Sc5Al4 (P63/mcm) by r²SCAN => nearest neighbours (Sc–Al) 2.83 Å, nearest neighbours (Sc–Sc) 2.99 Å
C13H16AgClN2 (P-1) by r²SCAN+rVV10 => nearest neighbours (C–H) 1.07 Å, nearest neighbours (C–C) 1.35 Å, nearest neighbours (C–N) 1.35 Å, nearest neighbours (Ag–C) 2.07 Å, nearest neighbours (Ag–Cl) 2.41 Å
rubidium calcium rhodium chloride (RbCaRhCl6) (P312) by r²SCAN+rVV10 => nearest neighbours (Rh–Cl) 2.36 Å, nearest neighbours (Ca–Cl) 2.71 Å, nearest neighbours (Rb–Cl) 3.23 Å
intermetallic Sc4In3Sn (Pmm2) by r²SCAN => nearest neighbours (In–In) 2.87 Å, nearest neighbours (In–Sn) 2.90 Å, nearest neighbours (Sc–In) 2.96 Å, nearest neighbours (Sc–Sn) 2.97 Å